A titanium interstitial in baddeleyite-type hafnium oxide (spin state with total moment 1 μB for defect charge +1 and 0 μB for defect charge 0) was studied in r²SCAN + one-dimensional multiphonon theory with HSE06 coupling (remark: the spin is unsure; near or past the s-wave limit, so it only shows fast capture; such values missed their lab check badly, and real capture can be far faster), where its direct MPE electron capture cross section at 300 K (initial charge +1) equals 4.6e-13 cm².
Within HSE06 + one-dimensional multiphonon theory, a molybdenum interstitial in hexagonal gallium nitride (spin state with total moment 2 μB for defect charge +2 and 1 μB for defect charge +1) (remark: the carrier changes its orbital on the way; from an extrapolated curve; near or past the s-wave limit, so it only shows fast capture; such values missed their lab check badly, and real capture can be far faster) is found to have a direct MPE electron capture cross section at 300 K (initial charge +2) of 3.1e-13 cm², a direct MPE electron capture cross section at 150 K (initial charge +2) of 6.2e-13 cm², a direct MPE electron capture cross section at 450 K (initial charge +2) of 2e-13 cm², an electron capture coefficient Cn at 300 K by direct multiphonon capture, initial charge state +2 of 8.1e-06 cm³/s and a local Arrhenius activation energy of the electron-capture cross-section σn at about 300 K, trap charge +2 before capture of -0.03 eV.
A substitutional silver impurity at the gallium site in IGZO (P2/m, no. 10) (ordered cation arrangement, net magnetization 0 μB (q = 0), 1 μB (q = -1)) was studied in HISS + one-dimensional multiphonon theory with HSE06 coupling (remark: other routes probably dominate; such values missed their lab check badly, and real capture can be far faster), where its hole-capture cross section of the -1 charge state at 300 K, direct multiphonon process equals 2.3e-18 cm².
Antisite silicon on the nitrogen sublattice neighboring a nitrogen-site vacancy in β-silicon nitride (P63/m, no. 176) (N sites: CN = 3 to Si, d_avg = 1.73 Å, and CN = 3 to Si, d_avg = 1.74 Å, M = 0 μB (q = 0), 1 μB (q = -1), metastable at q = -1) was studied in r²SCAN + one-dimensional multiphonon theory with HSE06 coupling (remark: one charge is never the lowest (negative U); depends on where the coupling is taken; such values missed their lab check badly, and real capture can be far faster), where its direct MPE electron capture cross section at 300 K (initial charge 0) equals 1.2e-20 cm².
Interstitial O in 4H-SiC (P63mc) (net spin 1 μB at charge -1 and 0 μB at charge -2, in a metastable form at charge -1) was studied in DD-r²SCAN + one-dimensional multiphonon theory with HSE06 coupling (remark: one charge is never the lowest (negative U); the carrier changes its orbital on the way; from an extrapolated curve; near or past the s-wave limit, so it only shows fast capture; such values missed their lab check badly, and real capture can be far faster), where its hole-capture cross section of the -2 charge state at 300 K, direct multiphonon process equals 1.3e-13 cm².
Cd on Al's site in wurtzite AlN (P63mc) (net spin 1 μB at charge 0 and 0 μB at charge -1) was studied in HISS + one-dimensional multiphonon theory with HSE06 coupling (remark: from an extrapolated curve; near or past the s-wave limit, so it only shows fast capture; such values missed their lab check badly, and real capture can be far faster), where its hole-capture cross section of the -1 charge state at 300 K, direct multiphonon process equals 2.3e-14 cm².
A substitutional tungsten impurity at the gallium site in monoclinic gallium oxide (at the Ga site with 6 O neighbors (average distance 2.00 Å), spin moment 1 μB in the +2 charge state and 2 μB in the +1 charge state) was studied in DD-r²SCAN + one-dimensional multiphonon theory with HSE06 coupling (remark: the carrier changes its orbital on the way; from an extrapolated curve; other routes probably dominate; such values missed their lab check badly, and real capture can be far faster), where its direct MPE electron capture cross section at 300 K (initial charge +2) equals 2.4e-17 cm².
Cu on In's site in bixbyite In2O3 (Ia-3) (on the In site with 6 O neighbours at a mean 2.18 Å, net spin 3 μB at charge +1 and 2 μB at charge 0) was studied in HSE06 + one-dimensional multiphonon theory (remark: the spin is unsure; the host also self-traps holes; from an extrapolated curve; such values missed their lab check badly, and real capture can be far faster), where its hole-capture cross section of the 0 charge state at 300 K, direct multiphonon process equals 3.6e-16 cm², its hole-capture cross section of the 0 charge state at 150 K, direct multiphonon process equals 2.3e-16 cm², its hole-capture cross section of the 0 charge state at 450 K, direct multiphonon process equals 4.5e-16 cm², its nonradiative hole capture coefficient at 300 K, direct multiphonon emission, for a centre initially in charge state 0 equals 1.9e-09 cm³/s and its Ea of the hole-capture cross-section σp(T) around 300 K (initial charge state q = 0) equals 0.02 eV.
A hydrogen interstitial in c-silicon (spin state with total moment 0 μB for defect charge +1 and 1 μB for defect charge 0) was studied in HSE06 + one-dimensional multiphonon theory (remark: one charge is never the lowest (negative U); from an extrapolated curve; other routes probably dominate; such values missed their lab check badly, and real capture can be far faster), where its direct MPE electron capture cross section at 300 K (initial charge +1) equals 1.1e-14 cm², its direct MPE electron capture cross section at 150 K (initial charge +1) equals 1.2e-14 cm², its direct MPE electron capture cross section at 450 K (initial charge +1) equals 1.2e-14 cm², its electron capture coefficient Cn at 300 K by direct multiphonon capture, initial charge state +1 equals 2.2e-07 cm³/s and its local Arrhenius activation energy of the electron-capture cross-section σn at about 300 K, trap charge +1 before capture equals 0.00 eV.
A native oxygen interstitial in α-alumina (spin state with total moment 1 μB for defect charge -1 and 0 μB for defect charge -2) was studied in HSE06 + one-dimensional multiphonon theory (remark: one charge is never the lowest (negative U); from an extrapolated curve; other routes probably dominate; depends on where the coupling is taken; such values missed their lab check badly, and real capture can be far faster), where its hole-capture cross section of the -2 charge state at 300 K, direct multiphonon process equals 5.1e-15 cm², its hole-capture cross section of the -2 charge state at 150 K, direct multiphonon process equals 6.2e-15 cm², its hole-capture cross section of the -2 charge state at 450 K, direct multiphonon process equals 6.3e-15 cm², its nonradiative hole capture coefficient at 300 K, direct multiphonon emission, for a centre initially in charge state -2 equals 4.1e-08 cm³/s and its Ea of the hole-capture cross-section σp(T) around 300 K (initial charge state q = -2) equals 0.01 eV.
Within HISS + one-dimensional multiphonon theory with HSE06 coupling, a substitutional hafnium impurity at the silicon site neighboring a hydrogen interstitial in alpha-quartz silica (spin-polarized, total moment 1 μB at charge state 0 and 0 μB at charge state -1, not the lowest-energy structure but a metastable one at charge state 0) (remark: one charge is never the lowest (negative U); one vibration describes it poorly; near or past the s-wave limit, so it only shows fast capture; depends on where the coupling is taken; such values missed their lab check badly, and real capture can be far faster) is found to have a direct MPE electron capture cross section at 300 K (initial charge 0) of 3.5e-15 cm².